Formula, Case, Theory, Energy of mixing from ZrSnS4 and ZrSnSe4 as such sheets [meV/atom]
ZrSnSe₃S, two-dimensional structure, PBEsol, -4.816